O vacancy near the interface, SiO2 on Si3N4, a-SiO2 side, 1.4 Å from interface 2, site with 2 Si nearest neighbors; r2SCAN (remark: one site in one model; one charge is only metastable; the same calculation in HSE06 missed its lab check); (+2/+1) charge transition level above the a-Si3N4 VBM: -0.03 eV